First-principles data

Task: estimate the r²SCAN result for NaSiC2 in P-3m1, No. 164.
Answer: average volume per atom 18 Å^3/atom

Task: estimate the r²SCAN result for BaLa2ZnO5 in I4/mcm, No. 140 (temperature: 300, grain: 20).
Answer: maximum directional lattice thermal conductivity at room temperature from the Boltzmann transport equation with r2SCAN 2.83 W/(m·K), r2SCAN-BTE orientationally averaged lattice thermal conductivity at room temperature in the isotopically pure limit 2.57 W/(m·K), four-phonon scattering rate of heat-carrying phonons normalized to their total rate at room temperature (Boltzmann equation, r2SCAN functional) 10 % and cutoff MFP giving half of the total lattice thermal conductivity at room temperature by the BTE with the r2SCAN meta-GGA 16.4 nm

Q: What does r²SCAN+rVV10 give for RaTeI in C2/m?
A: The average volume per atom is 42 Å^3/atom.

Task: estimate the GGA-PBEsol result for LuRuIr2B4 in P2_1/m, No. 11.
Answer: majority-minus-minority spin polarisation of the current 0.0 % and plasma frequency anisotropy ωp,max/ωp,mid 1.9

Task: estimate the r²SCAN+rVV10 result for CsMgH3 in R-3m, No. 166.
Answer: E_form -0.4 eV atom⁻¹

Q: What does a learned potential, harmonic, on a structure that the potential relaxed and DFT didn't give for Ba2PdBiS in P63/mmc?
A: The MLIP-predicted lowest ω_opt(Γ) (< 0 if imaginary) is 32 cm-1, the maximum phonon frequency at Γ from a machine-learned interatomic potential (no NAC) is 186 cm-1, the lowest phonon frequency at cell-doubling wavevectors from a machine-learning potential (negative if imaginary) is 19 cm-1, the MLIP minimum phonon frequency ω_min (negative if imaginary, otherwise 0) is 0 cm-1, the maximum phonon frequency (machine-learning potential) is 194 cm-1 and the ⟨ωph⟩ (ML potential) is 103 cm-1.

Task: estimate the HSE06+D3 result for CdI2-type HfS2.
Answer: E_form -1.8 eV atom⁻¹

Q: What does r²SCAN give for Sr3SnSe2S2 in Fmm2, No. 42?
A: The electron effective mass in the lightest direction is 0.15 m₀, the m*e along the heaviest axis is 4.70 m₀, the conduction-band density of states effective mass is 0.55 m₀, the energy separation to the next conduction band at the CBM is 0.29 eV, the minimum CB to CB+1 separation ΔE_min around the CBM is 0.03 eV and the energy of the lowest opposite-spin conduction state above the conduction band minimum is 0.00 eV.

Q: What does r²SCAN give for Cu3Au-type LiAu3 (element: Au)?
A: The mean screening shift of the Au 4f7/2 core level is -0.03 eV.

Task: estimate the r²SCAN+rVV10 result for Tl3LaCu2S4 in C2/m, No. 12 (temperature: 300).
Answer: maximum directional lattice thermal conductivity at room temperature from the Boltzmann transport equation with r2SCAN 0.75 W/(m·K), 300 K lattice thermal conductivity (LTC) in the lowest-κ direction from r2SCAN Boltzmann transport calculations 0.33 W/(m·K), max/min LTC anisotropy at room temperature (DFT-r2SCAN + BTE) 2.25, r2SCAN-BTE orientationally averaged lattice thermal conductivity at room temperature in the isotopically pure limit 0.49 W/(m·K), mean relative phonon linewidth at room temperature (dispersion-corrected r2SCAN) 6.6 % and relative coherence contribution to the lattice thermal conductivity at room temperature (dispersion-corrected r2SCAN) 32 %

In experiments on HgS (F-43m), the linear thermal expansion coefficient is 7.7 10⁻⁶/K (zincblende, 300 K).
Task: estimate the PBEsol, quasi-harmonic to first order result for beta-HgS in F-43m, No. 216.
Answer: direction-averaged linear CTE at room temperature from PBEsol 3.2 ×10⁻⁶ K⁻¹, linear thermal expansivity α averaged from 300 K to 1000 K using the PBEsol functional 3.8 ×10⁻⁶ K⁻¹, average Grüneisen parameter at room temperature (PBEsol) 0.37 and PBEsol thermal pressure coefficient at room temperature 0.56 MPa/K

Experimentally, LaPO4 (P21/c) has a band gap of 8.7 eV.
Q: What does HSE give for zircon-type LaPO4?
A: The computed direct band gap is 7.29 eV.